Simulation summary

[ωB97X-D3(BJ)] product-side complex on the gas-phase ligand-exchange pathway from HfI4 + Zn(C2H5)2 to Hf(C2H5)I3 + Zn(C2H5)I, singlet state: Zn-I distance (bond that the reaction forms) = 2.58 Å, Zn-I Mayer bond order (bond that the reaction forms) = 0.63